At the RPBE level, a copper adatom on the (110) face of fcc copper (unreconstructed) (remark: not checked against measurements) shows an E_form vs. bulk of 0.30 eV.
According to RPBE//rev-vdW-DF2, SiI2N(CH3)2(ads) on Si-terminated TiSi2(111), C54 phase (remark: the same calculation in rev-vdW-DF2 missed its lab check) has a ΔEf (references: CH4(g), NH3(g), SiH4(g), HI(g), H2(g)) of 0.57 eV.
According to HISS, an O vacancy near the interface of SiO2 on Si0.5Ge0.5(001) strained to Si (2.1 Å into the amorphous SiO2 from interface 2, at a site bonded to 2 Si, Fermi level at the VBM of Si0.5Ge0.5, against O2 molecules) (remark: one site in one model; the defect moves or rebonds away from this site; not checked against measurements) has an E_form(q = +2) of 8.42 eV and an E_form(q = +1) of 7.86 eV.
At the HISS level, an interstitial O2 molecule in amorphous In-Zn oxide (In:Zn = 5:1) (at a site beside a void where it rests at charge 0 as a triplet O2 molecule, with O bonded to In at 2.64 Å, and O bonded to In at 2.47 Å, Fermi level at the conduction band minimum, against O2 gas) (remark: a learned potential made the glass; not checked against measurements, and a related check on crystals missed; without dispersion; one site in one model) shows an E_form, charge state 0 of 0.86 eV and an E_form, charge state -1 of -0.25 eV.
According to r2SCAN+rVV10//rev-vdW-DF2, SiFN(CH3)2 adsorbed on the Si-terminated (10-11) surface of hexagonal MoSi2 (remark: the same calculation in rev-vdW-DF2 missed its lab check) has a ΔEf (references: CH4(g), NH3(g), SiH4(g), HF(g), H2(g)) of -1.15 eV.
At the r2SCAN+rVV10//rev-vdW-DF2 level, SiH2 adsorbate on Mo3Si(110), Si-terminated (remark: the same calculation in rev-vdW-DF2 missed its lab check) shows a formation energy relative to SiH4(g) and H2(g) of -1.04 eV.
At the RPBE//rev-vdW-DF2 level, the Al(CH3CH(CH3)O)I adsorbate on the Al3Ti(110) slab with a terminating Al layer (remark: the same calculation in rev-vdW-DF2 missed its lab check) shows a reaction energy of formation from solid aluminum and the gases CH4, H2O, HI and H2 of -0.12 eV.
According to HSE06 (relaxed in HSE06), nitrogen incorporated in place of oxygen in an amorphous In-Ga-O network (In-to-Ga ratio of 1 to 5) (at an O site with original bond lengths of 1.85 and 1.86 Å (Ga–O) and 2.18 Å (In–O), EF at the CBM, relative to ½N2 and ½O2) (remark: a learned potential made the glass; not checked against measurements, and a related check on crystals missed; one site in one model) has an E_form, charge state +1 of 5.14 eV, an E_form, charge state 0 of 4.47 eV and an E_form, charge state -1 of 3.84 eV.
According to rev-vdW-DF2, Cp adsorbed on Ir(111) (remark: this method missed its lab check) has a formation energy relative to CH4(g) and H2(g) of 3.66 eV.
According to r2SCAN+rVV10//rev-vdW-DF2, Mo(CO)4 adsorbate on Mo5Si3(110), Si-terminated (remark: the same calculation in rev-vdW-DF2 missed its lab check) has a ΔEf [Mo(s), CH4(g), H2O(g), H2(g) reference] of 6.60 eV.
At the r²SCAN level, interstitial O atom in the vicinity of the a-HfO2/a-InGaZn4O7 interface (3.1 Å into the amorphous InGaZn4O7 from interface 1, bonded to 1 Ga + 1 In + 2 Zn at charge 0, bonded to 1 Ga + 1 In + 2 Zn at charge -2, Fermi level at the VBM of amorphous InGaZn4O7, against O2 molecules) (remark: one site in one model; includes a wider rearrangement of the stack; not checked against measurements) shows an E_form(q = 0) of 0.33 eV, an E_form(q = -1) of 1.33 eV and an E_form(q = -2) of 2.21 eV.
According to RPBE//rev-vdW-DF2, SiH3 adsorbed on Mo(110) precovered with 2.7 N(CH3)2 per nm² (1.12 nm² cell) (remark: the same calculation in rev-vdW-DF2 missed its lab check on clean surfaces) has a formation energy relative to SiH4(g) and H2(g) of -1.58 eV and a ΔE_ads relative to the clean surface (positive = weaker adsorption) of 0.02 eV.
According to rev-vdW-DF2, SiH2N(CH3)2(ads) on Ti5Si3(0001) with Si/Ti termination (remark: this method missed its lab check; the program warned about an electronic state) has an energy of formation from CH4(g), NH3(g), SiH4(g) and H2(g) of -1.29 eV.
At the optB88-vdW//rev-vdW-DF2 level, WO2(CH3)Cl* on W(110) (remark: the same calculation in rev-vdW-DF2 missed its lab check; some starts fell apart, so it may be short-lived) shows a reaction energy of formation from solid tungsten and the gases CH4, HCl, H2O and H2 of -3.66 eV.
At the HSE level, N-vacancy defect near the interface of an amorphous Al2O3 film on amorphous Si3N4 (0.2 Å from interface 2 in a-Si3N4, coordinated by 2 Al and 2 Si, EF at the a-Si3N4 VBM, chemical potential referenced to N2 molecules) (remark: one site in one model; the defect moves or rebonds away from this site; includes a wider rearrangement of the stack; not converged with the cell's size; not checked against measurements) shows an E_form(q = +3) of -1.71 eV.
According to r²SCAN, interstitial O near the interface of amorphous Al2O3 on amorphous InGaZnO4 (2.3 Å into the amorphous InGaZnO4 from interface 1, bonded to 2 O at charge +2, bonded to 2 Ga + 1 Zn at charge -2, Fermi level at the VBM of amorphous InGaZnO4, against O2 molecules) (remark: one site in one model; the defect moves or rebonds away from this site; not checked against measurements) has an E_form(q = 0) of 0.53 eV.